Calculated properties

ZnICl [Cmc21] by DD-r2SCANH with spin-orbit coupling → excess of the least direct gap over the band gap by DD-r2SCANH 0.00 eV
TlCl (thallous chloride) [I4₁/amd] by DD-r2SCANH with spin-orbit coupling → excess of the least direct gap over the band gap by DD-r2SCANH 0.10 eV
KNa(IO3)2 [P21/c] by DD-r2SCANH with spin-orbit coupling → excess of the least direct gap over the band gap by DD-r2SCANH 0.19 eV
Ba₂NBr [P3̄m1] by DD-r2SCANH with spin-orbit coupling → excess of the least direct gap over the band gap by DD-r2SCANH 0.00 eV